Simulation summary

r2SCAN gives Cs<sub>2</sub>AgCl<sub>7</sub> (I4/mmm, No. 139) (uniaxial strain ∥ [001]: +0.8%) a calculated direct gap E<sub>g</sub>,dir of 1.095 eV. r2SCAN predicts that rhombohedral BaBiO<sub>3</sub> (R-3, No. 148) (strained +2.25% in shear between [1-100] and [0001]) (remark: doubtful: the cells may differ in a second way, such as a distortion that only some of them made, so their differences needn't come from the stated change) has a calculated direct gap E<sub>g</sub>,dir of 1.294 eV. PBEsol gives LaOH (F-43m, No. 216) a low-frequency dielectric constant of 17.3. r2SCAN gives LaSc<sub>2</sub>In<sub>3</sub>N<sub>6</sub> (P3m1, No. 156) a min. optical phonon freq. at Γ (imag. as negative) of 47.68 cm^-1, a direction-averaged lattice contribution to the thermal conductivity at 300 K of 4.364 W m⁻¹ K⁻¹, a κ<sub>L</sub> (⊥ c, 300 K) of 4.681 W m⁻¹ K⁻¹ and a κ<sub>l</sub>,avg (300 K, no isotope scattering) of 4.366 W m⁻¹ K⁻¹. PBEsol predicts that TiVNi<sub>2</sub>Si<sub>4</sub> (P4/mmm, No. 123) has a cell length a of 3.788 Å, a unit-cell edge length c of 6.728 Å, a ρ of 5.650 g/cm^3 and a mean NN distance of 2.513 Å. PBEsol predicts that Na<sub>2</sub>TlTaSe<sub>4</sub> (I-42m, No. 121) has a volume per atom of 26.6 A^3/atom. r2SCAN+rVV10 predicts that TaSe<sub>2</sub> (R-3m, No. 166) (strained +1.12% in shear between [1-100] and [11-20]) has a density of states N(E) averaged over approximately E<sub>F</sub> ± 0.2 eV of 0.531 states/eV per atom and a mean Fermi velocity ⟨v<sub>F</sub>⟩ of 5.060 10⁵ m/s. rVV10 gives AgNCO (Cmcm, No. 63) (remark: without LO-TO splitting) a maximum zone-center phonon frequency (no LO-TO splitting) of 2092 cm^-1. PBEsol predicts that ordered Zr<sub>2.5</sub>Ti<sub>0.5</sub>Sn (I4/mmm, No. 139) (strained +4.5% in shear between [001] and [110]) (remark: without LO-TO splitting) has a maximum zone-center phonon frequency (no LO-TO splitting) of 213 cm^-1. SevenNet-0 (machine-learned potential) predicts that TaVMo<sub>2</sub> (C2/m, No. 12) has a ΔE<sub>f</sub> of -0.08 eV atom⁻¹. HSE06 gives InAlPAs (Pmm2) (+0.75% uniaxial strain along [001]) a min. optical phonon freq. at Γ (imag. as negative) of 51.82 cm^-1. vdW-DF-cx gives NaAsS<sub>2</sub> (R-3m, No. 166) (remark: doubtful) a hole effective mass (harmonic mean over directions) of 1.005 m₀. CHGNet 0.3.0 (machine-learned potential) predicts that L12 VIr<sub>3</sub> (remark: without LO-TO splitting) has a maximum zone-center phonon frequency (no LO-TO splitting) of 170 cm^-1. PET-MAD-S 1.6 (machine-learned potential) predicts that Ba<sub>2</sub>BiInS<sub>5</sub> (Cmc2<sub>1</sub>, No. 36) (remark: without LO-TO splitting) has a maximum zone-center phonon frequency (no LO-TO splitting) of 340 cm^-1. r2SCAN predicts that La<sub>2</sub>Co<sub>4</sub>Ge<sub>3</sub>As (Amm2, No. 38) (same cell size and shape as La<sub>2</sub>Co<sub>4</sub>Sb<sub>3</sub>As) (remark: without LO-TO splitting) has a maximum zone-center phonon frequency (no LO-TO splitting) of 231 cm^-1. PBEsol+DMFT gives Cu3Au-type MnNi<sub>3</sub> (uniaxial strain ∥ [110]: -2%) a long-time d-shell moment in the paramagnet (maximum over sites) of 3.411 μB and a largest instantaneous d-electron local moment of 3.597 μB. PBEsol gives Mg4SeTe3 (R3m) (-1.6% biaxial strain in the (0001) plane) an energy relative to the unstrained structure of 3.325 meV per atom and a mean in-plane stress σ<sub>∥</sub> (positive = tensile) of -1.072 GPa. PBEsol predicts that Pt<sub>3</sub>Au<sub>2</sub>Cu (P-3m1, No. 164) (uniaxial strain ∥ [1-100]: -1%) (remark: without LO-TO splitting) has a maximum zone-center phonon frequency (no LO-TO splitting) of 245 cm^-1. HISS+SOC gives Mg3PBrI2 (Pm) a calculated VBM–CBM gap of 3.49 eV. HSE06 gives Ag<sub>2</sub>MnSiS<sub>3</sub>Se (Cm, No. 8) (remark: without LO-TO splitting) a maximum zone-center phonon frequency (no LO-TO splitting) of 502 cm^-1. r2SCAN predicts that AlBNP (Pmm2, No. 25) ((010) plane strained biaxially by -1%) has a largest Al–ligand distance in the first coordination shell of 1.907 Å and a strain component in the direction normal to (010) of 0.880 %. HSE06 gives MnPt<sub>8</sub> (I4/mmm, No. 139) (strained +4.5% in shear between [100] and [001]) a net magnetic moment μ of 0.79 μ_B/atom. LDA predicts that Fe<sub>3</sub>InAl<sub>2</sub> (P4/mmm, No. 123) (remark: doubtful: it relaxed to a cell whose proportions differ from the given one's by over 8%) has a net magnetic moment μ of 0.34 μ_B/atom. HSE06 gives NiAg<sub>3</sub> (I4/mmm, No. 139) a volume per atom of 15.8 A^3/atom.